Compound	Symmetry	Case	Theory	Remark	γ_surf [J/m²]
K2PdS2(100) surface	Pbam	6.8 Å film	DFT (r2SCAN)	-	0.26
FeCu8(001) surface	I4/mmm	5.3 Å film	MACE-MPA-0 (machine-learned potential)	not the ground state	1.42
BiGaO3(010) surface	Pmc2_1	11.8 Å film	DFT (LDA)	doubtful: it includes the strain energy of another functional's geometry	1.20
Y3ZnGa3Ge2	P-62m	(10-10) surface, 6.1 Å film	DFT (LDA)	doubtful: it includes the strain energy of another functional's geometry	1.27
Fe3GaAl(10-11) surface	R-3m	8.3 Å film	DFT (r2SCAN)	doubtful	1.81
FeAs4(001) surface	C2/m	18.6 Å film	optPBE-vdW	-	1.18
Ta5Mo(10-10) surface	P-3m1	4.0 Å film	EAM (force field)	-	2.50
Ca2RuSi2	C2/m	(010) surface, 8.5 Å film	DFT (PBEsol)	-	1.32
Ru2CoNi(11-20) surface	R-3m	3.9 Å film	DFT (PBEsol)	-	3.00
NbW2Mo	Fm-3m	(110) surface, 6.7 Å film	DFT (PBEsol)	-	3.35
Ti3Al	P63/mmc	(10-11) surface, 6.7 Å film	r2SCAN+D3(BJ)-ATM	-	2.48
Pt5PdCu6(001) surface	P2/m	13.0 Å film	DFT (LDA)	doubtful: it includes the strain energy of another functional's geometry	2.13